First-principles data

SCAN gives Sn3Si4C5Ge2 (Cm) a D(E) averaged from about 0.4 eV below to about 0.4 eV above E_F of 0.172 states/eV per atom.